First-principles data

cubic CaZn13 in Fm-3c
functional: r²SCAN
remark: metallic, and in good metals electrons carry most of the heat
K/G: 1.64
longitudinal sound velocity: 4.82 km/s
transverse speed of sound: 2.80 km/s
Debye sound velocity vD: 3.10 km/s
T_Debye: 370 K
lower limit of lattice thermal conductivity: 0.93 W/mK

tetragonal RbKUO4 in I4mm
functional: r2SCAN shifted to the HSE06 gap + spin-orbit coupling
long-wavelength refractive index: 1.83
optical permittivity ε_opt: 3.36
optical constant n at 589 nm: 1.88
static electronic birefringence: 0.017
birefringence at a wavelength of 589 nm: 0.000
Abbe value: 27

trigonal CoRe2O8 in P-3m1
functional: r2SCAN+U+rVV10
VB effective density of states at 300 K: 3.6e+20 cm^-3
energy offset ΔE to the next same-spin valence band: 0.12 eV
energy distance to the opposite-spin VBM: 0.71 eV

tetragonal Ti2FeNiIr2Al2 in P-4m2
functional: r²SCAN
net magnetic moment μ: 0.00 μB/atom

rhombohedral CsOsCl6 in R-3m
functional: r2SCAN+rVV10
theoretical VBM–CBM gap: 1.37 eV

cubic TiPdCuZn in F-43m
functional: r²SCAN
remark: metallic, and in good metals electrons carry most of the heat
K/G: 3.98
longitudinal sound velocity: 4.99 km/s
transverse speed of sound: 2.16 km/s
Debye sound velocity vD: 2.44 km/s
T_Debye: 302 K
lower limit of lattice thermal conductivity: 0.89 W/mK

hexagonal ZrAuAl in P-62m
functional: r²SCAN
reflectance at 450 nm: 57 %
reflectance at 550 nm: 50 %
reflectance at 633 nm: 53 %
reflectance at 650 nm: 53 %

tetragonal TaFeNi2 in P4/mmm
functional: r²SCAN
closest Ni–Ni contact distance: 2.57 angstrom
shortest Ta–Fe bond length: 2.57 angstrom